First-principles data

zinc-blende GaP (F-43m, No. 216), phosphorus–gallium divacancy, charge -3, spin 1/2, about Cs symmetry, nucleus: P with 4 Ga at 2.35 to 2.41 Å, 2.41 Å from the atom with the most spin by DD-PBE0 on HSE06 geometries (remark: the isotropic part lacks core polarization) -> isotropic ³¹P hyperfine coupling a 145 MHz, axial ³¹P hyperfine coupling b (A∥ = a + 2b) 14.4 MHz
low quartz (SiO2), fluorine interstitial neighboring silicon-site phosphorus, charge +1, spin 1/2, about C1 symmetry, nucleus: P with 4 O at 1.51 to 1.53 Å, part of the defect, 6.15 Å from the atom with the most spin by DD-PBE0 on HSE06 geometries (remark: HSE06, which gave the structure, may spread the hole too far; the isotropic part lacks core polarization) -> isotropic ³¹P hyperfine coupling a 0.07 MHz, axial ³¹P hyperfine coupling b (A∥ = a + 2b) 0.14 MHz